DFT results

Co/Cu(100) (single adatom, 1.5% biaxial compression)
functional: RPBE
remark: not checked against measurements
hopping barrier along the easiest diffusion direction: 0.537 eV
E_exch, barrier for swapping with a top-layer atom: 0.846 eV